Computed values

compound & case & method & remark & result \\
\hline
a-Hf28.8Ta3.9O67.3 & - & r2SCAN & a learned potential made the glass & static k value 20.105 \\
a-Zn30.4Si13O56.5 & - & r2SCAN+rVV10 & a learned potential made the glass & isochoric specific heat capacity from harmonic phonons at 500 K 0.661 J/g·K; isochoric specific heat capacity from harmonic phonons at 600 K 0.688 J/g·K \\
amorphous germanium-antimony-tellurium-selenium (22 at.% Ge, 22 at.% Sb, 22 at.% Te and 34 at.% Se) & - & r2SCAN+rVV10 & a learned potential made the glass & average Born effective charge of Ge 2.25 e; average Born effective charge of Sb 2.88 e; average Born effective charge of Se -2.21 e; average Born effective charge of Te -1.77 e \\
amorphous La2Si2O7 & Re on Si's site, mean over sites & HSE06 & this method failed its lab check; a learned potential made the glass & effective U for charge state +2 0.99 eV; effective U for charge state +1 0.60 eV; effective U for charge state 0 0.77 eV \\
amorphous Zr2Al2O7 & V on Zr's site, mean over sites & HSE06 & this method missed its lab check; a learned potential made the glass & unrelaxed charge transition level from E_VBM, -1 → 0 in the -1 geometry 1.52 eV; vertical trap depth below the conduction band edge for q = -1 → 0 3.76 eV; unrelaxed charge transition level from E_VBM, -2 → -1 in the -2 geometry 3.15 eV; vertical trap depth below the conduction band edge for q = -2 → -1 2.12 eV \\
a-La20.2Si9.9Al8O62 & - & r2SCAN+rVV10 & a learned potential made the glass & k_min(300 K) in the Cahill-Pohl model 0.85 W/(m·K); high-T Cahill-Watson-Pohl minimum thermal conductivity 0.94 W/(m·K); longitudinal speed of sound 4.96 km s⁻¹; S-wave velocity 2.53 km s⁻¹ \\
a-In2O3 & substitutional Eu impurity at the In site (EuIn), mean over sites, Fermi level at the valence band's top, against distorted bcc Eu and tetragonal In & r2SCAN & the same calculation in HSE06 failed its lab check; a learned potential made the glass & ΔHf of the defect, charge state +1 -3.05 eV; ΔHf of the defect, charge state 0 -3.00 eV \\
amorphous Zn68W20In12 oxide & - & r2SCAN+rVV10 & a learned potential made the glass & electronic dielectric constant εel 4.04; ε_static 14.2 \\
a-Hf28.8Mg4.6La1.8O64.9 & - & r2SCAN+rVV10 & a learned potential made the glass & gravimetric density 8.799 g/cm^3; Young's modulus 146.419 GPa; mean number of nearest neighbours around a cation 6.230; mean bond length 2.122 Å; ΔEf -3.670 eV atom⁻¹ \\
amorphous arsenic-tellurium-selenium (12 at.% As, 50 at.% Te and 38 at.% Se) & - & r2SCAN+rVV10 & a learned potential made the glass; this method failed its lab check; its conductivities tend to be low & Allen-Feldman thermal conductivity at 100 K 0.129 W/(m·K); Allen-Feldman thermal conductivity at 150 K 0.133 W/(m·K); Allen-Feldman thermal conductivity at 200 K 0.135 W/(m·K); Allen-Feldman thermal conductivity at 250 K 0.136 W/(m·K); Allen-Feldman thermal conductivity at 400 K 0.137 W/(m·K); Allen-Feldman thermal conductivity at 500 K 0.137 W/(m·K) \\
amorphous TiO2 & H on O's site, mean over sites & r2SCAN & the same calculation in HSE06 failed its lab check; a learned potential made the glass & (+1/0) thermodynamic transition level above the valence band edge 2.85 eV; (0/-1) thermodynamic transition level above the valence band edge 2.94 eV; (+1/-1) thermodynamic transition level above the valence band edge 2.89 eV \\
a-Sn17.5In10.9Ga8O63.5 & - & r2SCAN+rVV10 & a learned potential made the glass & average Born effective charge of Ga 3.07 e; average Born effective charge of In 3.35 e; average Born effective charge of O -2.08 e; average Born effective charge of Sn 4.04 e \\
amorphous germanium-antimony-tellurium-selenium (7 at.% Ge, 23 at.% Sb, 24 at.% Te and 46 at.% Se) & - & r2SCAN+rVV10 & a learned potential made the glass & isochoric specific heat capacity from harmonic phonons at 500 K 0.246 J/g·K; isochoric specific heat capacity from harmonic phonons at 600 K 0.247 J/g·K \\
a-Sn20.8W5.7Ge5O68.6 & - & r2SCAN+rVV10 & a learned potential made the glass & isochoric specific heat capacity from harmonic phonons at 100 K 0.160 J/g·K; isochoric specific heat capacity from harmonic phonons at 150 K 0.235 J/g·K; isochoric specific heat capacity from harmonic phonons at 200 K 0.292 J/g·K; isochoric specific heat capacity from harmonic phonons at 250 K 0.336 J/g·K; isochoric specific heat capacity from harmonic phonons at 300 K 0.369 J/g·K; isochoric specific heat capacity from harmonic phonons at 400 K 0.414 J/g·K \\
a-InGaZnO4 & substitutional S impurity at the O site (SO), site-averaged, EF at the VBM, relative to orthorhombic S8 and O2 molecules & r2SCAN & the same calculation in HSE06 failed its lab check; a learned potential made the glass & ΔHf of the defect, charge state +2 1.22 eV; ΔHf of the defect, charge state +1 2.38 eV; ΔHf of the defect, charge state 0 2.47 eV \\
a-Si16.9La10.2Ta6.8O66.1 & - & HSE06 & a learned potential made the glass & computed E_gap (incl. tail states) 5.312 eV \\
a-ZrSiO4 & substitutional Sb impurity at the Si site (SbSi), site-averaged & HSE06 & this method missed its lab check; a learned potential made the glass & unrelaxed charge transition level from E_VBM, -1 → 0 in the -1 geometry 0.65 eV; vertical trap depth below the conduction band edge for q = -1 → 0 4.91 eV \\
amorphous Al29Hf28Y22Zr21 oxide & - & r2SCAN+rVV10 & a learned potential made the glass & average Born effective charge of Al 2.93 e; average Born effective charge of Hf 4.86 e; average Born effective charge of O -2.34 e; average Born effective charge of Y 3.85 e; average Born effective charge of Zr 4.84 e \\
a-Al27.3P9.1O63.6 & - & r2SCAN+rVV10 & a learned potential made the glass; this method failed its lab check; its conductivities tend to be low & AF thermal conductivity at 300 K 1.11 W/(m·K); thermal diffusivity (300 K) 0.502 mm²/s \\
a-SiN1.222 (2.8 g/cc) & - & r2SCAN+rVV10 & a learned potential made the glass; this method failed its lab check; its conductivities tend to be low & AF thermal conductivity at 300 K 1.40 W/(m·K); thermal diffusivity (300 K) 0.705 mm²/s \\
a-In35.8Si3.5O60.7 & - & r2SCAN & a learned potential made the glass & static k value 15.719 \\
a-Al18.2Si13.5Ba7O61.3 & - & r2SCAN+rVV10 & a learned potential made the glass; this method failed its lab check; its conductivities tend to be low & AF thermal conductivity at 300 K 0.772 W/(m·K); thermal diffusivity (300 K) 0.412 mm²/s \\
amorphous Si83P17 oxide & - & r2SCAN+rVV10 & a learned potential made the glass & k_min(300 K) in the Cahill-Pohl model 1.0 W/(m·K); high-T Cahill-Watson-Pohl minimum thermal conductivity 1.1 W/(m·K); longitudinal speed of sound 5.47 km s⁻¹; S-wave velocity 3.27 km s⁻¹ \\
amorphous Si84Ba6Al5B5 oxynitride with 22% N & - & r2SCAN+rVV10 & a learned potential made the glass & isochoric specific heat capacity from harmonic phonons at 100 K 0.229 J/g·K; isochoric specific heat capacity from harmonic phonons at 150 K 0.364 J/g·K; isochoric specific heat capacity from harmonic phonons at 200 K 0.480 J/g·K; isochoric specific heat capacity from harmonic phonons at 250 K 0.579 J/g·K; isochoric specific heat capacity from harmonic phonons at 300 K 0.662 J/g·K; isochoric specific heat capacity from harmonic phonons at 400 K 0.790 J/g·K \\